CuAl2 [I4/mcm], randomly placed interstitial O atoms, 2.9 per 100 lattice sites / r2SCAN on PBEsol geometries / density of states at the Fermi level: 0.29 states/(eV atom)
cubic Rh [Fm$\bar{3}$m, no. 225], randomly distributed P_Rh substitutional defects, c = 12.0/100 per lattice site / GGA-PBEsol (remark: many defects may have changed form on relaxing) / density of states at the Fermi level: 1.2 states/(eV atom)
orthorhombic Ni$_{5}$Al$_{3}$ [Cmmm, no. 65], randomly distributed Al_Ni substitutional defects, defect-to-lattice-site ratio 6.2:100, corresponding to 10% of the nickel positions / GGA-PBEsol / density of states at the Fermi level: 0.53 states/(eV atom)
cubic PtAl [P2$_{1}$3, no. 198], freestanding nanowire (growth direction [100], diameter 0.48 nm), modeled as a periodic Al$_{3}$Pt$_{3}$ cell of 6 atoms / PBEsol + non-self-consistent spin-orbit coupling on rescaled r2SCAN geometries (remark: partly reconstructed from the ideal cut) / density of states at the Fermi level: 0.483 states/(eV atom)
cubic Al$_{3}$Sc [Pm$\bar{3}$m, no. 221], randomly distributed H interstitials, defect-to-lattice-site ratio 2.9:100, DFT site search used to set the initial position / GGA-PBEsol (remark: the interstitials may not be on their most stable site) / density of states at the Fermi level: 0.34 states/(eV atom)
cubic HfN [Fm$\bar{3}$m, no. 225], randomly distributed Ta_Hf substitutional defects, defect-to-lattice-site ratio 2.9:100, corresponding to 6% of the hafnium positions / GGA-PBEsol / density of states at the Fermi level: 0.28 states/(eV atom)
hexagonal Co [P6$_{3}$/mmc, no. 194], free-standing (10$\bar{1}$0) nanofilm (thickness 0.64 nm), 6 atomic planes, both surfaces ending in Co 0.71 Å above the adjacent plane as cut / GGA-PBEsol / density of states at the Fermi level: 0.830 states/(eV atom)
Ru [P63/mmc], free-standing 1.71 nm thick (0001) film, 8 atomic layers, with 7.9 F atoms/nm² adsorbed in an ordered layer on the top face / RPBE on rescaled r2SCAN geometries / DOS at E$_{F}$ per conductor atom: 0.998 states/(eV atom)
orthorhombic Ru$_{2}$Si [Pnma, no. 62], free-standing (100) nanofilm (thickness 0.44 nm), slab of 10 atomic layers cleaved to leave Ru 0.18 Å above the underlying Si plane on each face / PBEsol + non-self-consistent spin-orbit coupling on rescaled r2SCAN geometries (remark: functionals differ widely on its moments) / density of states at the Fermi level: 1.27 states/(eV atom)
cubic IrAl [Pm$\bar{3}$m, no. 221], free-standing (110) nanofilm (thickness 1.06 nm), 5 layers of atoms, upper face decorated with ordered nitrogen adatoms at an areal density of 7.9 nm⁻² / PBEsol on rescaled r2SCAN geometries / DOS at E$_{F}$ per conductor atom: 0.358 states/(eV atom)
TaC [Fm-3m], randomly placed H atoms on C sites, 12.0 per 100 lattice sites, or 24% of the C sites / GGA-PBEsol / density of states at the Fermi level: 0.27 states/(eV atom)
hexagonal TaN [P$\bar{6}$m2, no. 187], freestanding nanowire (growth direction [0001], diameter 1.07 nm), modeled as a periodic Ta$_{12}$N$_{12}$ cell of 24 atoms / PBEsol on rescaled r2SCAN geometries (remark: functionals differ widely on its moments) / density of states at the Fermi level: 0.338 states/(eV atom)
hexagonal Os [P6$_{3}$/mmc, no. 194], free-standing (0001) nanofilm (thickness 1.08 nm), 5-atomic-layer-thick film / PBEsol + non-self-consistent spin-orbit coupling on rescaled r2SCAN geometries / density of states at the Fermi level: 1.16 states/(eV atom)
orthorhombic CaSi [Cmcm, no. 63], vacancies created by randomly removing Ca atoms, defect-to-lattice-site ratio 6.2:100, corresponding to 12% of the calcium positions / r2SCAN on PBEsol geometries / density of states at the Fermi level: 0.24 states/(eV atom)
cubic Al [Fm$\bar{3}$m, no. 225], freestanding nanowire (growth direction [111], diameter 2.1 nm), 151 atoms/cell / r²SCAN / density of states at the Fermi level: 0.449 states/(eV atom)
RhSi [Pnma], randomly placed Rh atoms on Si sites, 3.0 per 100 lattice sites, or 6% of the Si sites / r2SCAN on PBEsol geometries (remark: a cell changed shape, which a film might not allow) / density of states at the Fermi level: 0.37 states/(eV atom)
cubic RhAl [Pm$\bar{3}$m, no. 221], free-standing (110) nanofilm (thickness 1.05 nm), 5 layers of atoms, upper face decorated with ordered oxygen adatoms at an areal density of 8 nm⁻² / PBEsol on rescaled r2SCAN geometries / DOS at E$_{F}$ per conductor atom: 0.363 states/(eV atom)
Ti$_{72}$Si$_{18}$N$_{10}$ with an amorphous structure, structure obtained by quenching the liquid / GGA-PBEsol (remark: a learned potential made the glass) / N(E$_{F}$): 0.97 states/(eV atom)
TaSi2 [P6222], free-standing 0.44 nm thick (0001) film, 2 atomic layers / PBEsol on rescaled r2SCAN geometries / density of states at the Fermi level: 0.575 states/(eV atom)
cubic Cu [Fm$\bar{3}$m, no. 225], free-standing (111) nanofilm (thickness 0.62 nm), 3 layers of atoms, upper face decorated with ordered chlorine adatoms at an areal density of 9 nm⁻² / PBEsol on rescaled r2SCAN geometries / DOS at E$_{F}$ per conductor atom: 0.332 states/(eV atom)
hexagonal Ti [P6$_{3}$/mmc, no. 194], randomly distributed H interstitials, c = 12.0/100 per lattice site / GGA-PBEsol / density of states at the Fermi level: 1.2 states/(eV atom)
cubic NiSi$_{2}$ [Fm$\bar{3}$m, no. 225], free-standing (110) nanofilm (thickness 0.38 nm), 2-atomic-layer-thick film / PBEsol on rescaled r2SCAN geometries / density of states at the Fermi level: 0.347 states/(eV atom)
Ta2N [P-3m1], randomly placed Cl atoms on N sites, 12.1 per 100 lattice sites, or 36% of the N sites / r2SCAN on PBEsol geometries (remark: the lattice partly rebuilt itself on relaxing; a cell changed shape, which a film might not allow; not fully relaxed) / density of states at the Fermi level: 0.47 states/(eV atom)
cubic NiAl [Pm$\bar{3}$m, no. 221], freestanding nanowire (growth direction [111], diameter 1.07 nm), modeled as a periodic Al$_{19}$Ni$_{19}$ cell of 38 atoms / PBEsol on rescaled r2SCAN geometries / density of states at the Fermi level: 0.396 states/(eV atom)
orthorhombic TiSi [Pnma, no. 62], free-standing (001) nanofilm (thickness 1.25 nm), 20-atomic-layer slab, Si/Ti termination on both sides, each cut 1.13 Å above the adjacent Si/Ti layer / RPBE on rescaled r2SCAN geometries / density of states at the Fermi level: 0.743 states/(eV atom)
tetragonal WSi$_{2}$ [I4/mmm, no. 139], free-standing (110) nanofilm (thickness 0.68 nm), 3 layers of atoms, upper face decorated with ordered fluorine adatoms at an areal density of 5.6 nm⁻² / r²SCAN (remark: magnetic here, unlike the bulk, perhaps spuriously) / DOS at E$_{F}$ per conductor atom: 0.460 states/(eV atom)
hexagonal WC [P$\bar{6}$m2, no. 187], freestanding nanowire (growth direction [2$\bar{1}$$\bar{1}$0], diameter 1.09 nm), modeled as a periodic W$_{13}$C$_{13}$ cell of 26 atoms / PBEsol on rescaled r2SCAN geometries (remark: functionals differ widely on its moments; its moments gain little, and may vanish with more k-points) / density of states at the Fermi level: 0.449 states/(eV atom)
tetragonal TaP [I4$_{1}$md, no. 109], free-standing (001) nanofilm (thickness 2.28 nm), 16 atomic planes, top and bottom surfaces differ, upper one terminated by Ta / RPBE on rescaled r2SCAN geometries (remark: functionals differ widely on its moments) / density of states at the Fermi level: 0.286 states/(eV atom)
cubic Ir [Fm$\bar{3}$m, no. 225], free-standing (110) nanofilm (thickness 1.36 nm), 10-atomic-layer-thick film / PBEsol on rescaled r2SCAN geometries / density of states at the Fermi level: 1.15 states/(eV atom)
RuAl [Pm-3m], randomly placed interstitial O atoms, 2.8 per 100 lattice sites / LDA on PBEsol geometries / density of states at the Fermi level: 0.75 states/(eV atom)
TiN [Fm-3m], randomly placed Cl atoms on N sites, 5.8 per 100 lattice sites, or 12% of the N sites / r2SCAN on PBEsol geometries / density of states at the Fermi level: 0.45 states/(eV atom)
tetragonal NbAs [I4$_{1}$md, no. 109], free-standing (112) nanofilm (thickness 0.45 nm), 4 atomic planes, top and bottom surfaces differ, upper one terminated by Nb / r²SCAN / N(E$_{F}$) (with broadening, E$_{F}$ within the gap): 0.0155 states/(eV atom)